Simulation summary

- Ba1 Fe2 O2 S2 (space group No. 69): r²SCAN formation energy -1.6 eV per atom